Simulation summary

Q: What does HSE06 give for VCsOBrCl3 (P1) (-1% biaxial strain in the (100) plane)?
A: The computed bandgap is 2.15 eV.